Calculations on an In atom (bonded to 5 O; to 6 O without the defect; 2.27 Å from the defect) at an O vacancy (charge +2; the missing O was bonded to 2 In and 1 Ga; nearest metals Ga at 2.1 Å, In at 2.2 Å, In at 2.3 Å, In at 3.1 Å and Zn at 3.4 Å) in non-crystalline In–Ga–Zn oxide with [In]:[Ga]:[Zn] = 3:1:1 with HSE06 on r2SCAN geometries (remark: such values missed their lab check, which had only other elements; a learned potential made the glass) yield a ¹¹⁵In nuclear quadrupole coupling constant (C_Q) of -208 MHz.

With LAK on r2SCAN geometries, we obtain for an In atom (bonded to 5 O; 2.65 Å from the defect) at interstitial H (charge +1; as a hydroxyl; nearest metals Zn at 2.5 Å, In at 2.7 Å, Zn at 3.0 Å, Zn at 3.1 Å and Ga at 3.4 Å) in amorphous InGaZnO4 of low density (5.24 g/cm³) (remark: such values missed their lab check, which had only other elements; a learned potential made the glass; includes a lasting rearrangement of the glass) a ¹¹⁵In nuclear quadrupole coupling constant (C_Q) of -195 MHz.

With HSE06 on r2SCAN geometries, we obtain for an In atom (bonded to 6 O at 2.14 to 2.46 Å) in amorphous In-Ga-Zn oxide (In:Ga:Zn = 5:1:3) (defect-free, quenched sample 5) (remark: such values missed their lab check, which had only other elements; a learned potential made the glass) a ¹¹⁵In nuclear quadrupole coupling constant (C_Q) of 151 MHz.

Calculations on an In atom (with a share of the trapped electrons; neighbours O at 2.11, 2.13, 2.13 and 2.23 Å; nearest metal In at 3.07 Å; 2.0 Å from the defect) at an O vacancy (charge 0; the missing O was bonded to 3 In; nearest metals In at 1.6 Å, In at 2.0 Å, In at 2.1 Å, Zn at 3.6 Å and Zn at 3.6 Å) in amorphous indium-zinc oxide (2:1 In:Zn) with HSE06 on r2SCAN geometries (remark: such values missed their lab check, which had only other elements; a learned potential made the glass) yield a ¹¹⁵In nuclear quadrupole coupling constant (C_Q) of -117 MHz and a quadrupolar asymmetry of 0.46.

Calculations on an In atom (bonded to 5 O; to 6 O without the defect; 2.13 Å from the defect) at an O vacancy (charge +2; the missing O was bonded to 4 In; nearest metals In at 2.1 Å, In at 2.2 Å, In at 2.5 Å, In at 2.6 Å and Zn at 3.4 Å) in non-crystalline In–Ga–Zn oxide with [In]:[Ga]:[Zn] = 10:1:1 with LAK on r2SCAN geometries (remark: such values missed their lab check, which had only other elements; a learned potential made the glass; the sign means little, as η is near 1) yield a ¹¹⁵In nuclear quadrupole coupling constant (C_Q) of 155 MHz.

With r2SCAN, we obtain for an In atom (bonded to 5 O; to 6 O without the defect; 4.00 Å from the defect) at an O vacancy (charge +2; the missing O was bonded to 1 Ga and 2 Zn; nearest metals Zn at 2.4 Å, Zn at 2.5 Å, Ga at 3.0 Å, Zn at 3.1 Å and Ga at 3.3 Å) in amorphous In-Ga-Zn oxide (In:Ga:Zn = 1:1:2) (remark: such values missed their lab check, which had only other elements; a learned potential made the glass) a ¹¹⁵In nuclear quadrupole coupling constant (C_Q) of 174 MHz and a quadrupolar asymmetry of 0.52.

With HSE06 on r2SCAN geometries, we obtain for an In atom (bonded to 6 O; 3.30 Å from the defect) at an O vacancy holding one H (charge +1; as H on metal; the missing O was bonded to 1 In and 3 Ga; nearest metals Ga at 1.9 Å, Ga at 1.9 Å, Ga at 2.2 Å, In at 2.3 Å and Ga at 3.4 Å) in amorphous In-Ga oxide (In:Ga = 1:2) (remark: such values missed their lab check, which had only other elements; a learned potential made the glass) a ¹¹⁵In nuclear quadrupole coupling constant (C_Q) of -145 MHz.

With r2SCAN, we obtain for an In atom (bonded to 5 O; to 6 O without the defect; 2.40 Å from the defect) at an O vacancy (charge +2; the missing O was bonded to 3 In; nearest metals In at 2.1 Å, In at 2.3 Å, In at 2.4 Å, In at 3.0 Å and In at 3.2 Å) in non-crystalline In–Ga–Zn oxide with [In]:[Ga]:[Zn] = 5:1:6 (remark: such values missed their lab check, which had only other elements; a learned potential made the glass) a ¹¹⁵In nuclear quadrupole coupling constant (C_Q) of 200 MHz and a quadrupolar asymmetry of 0.27.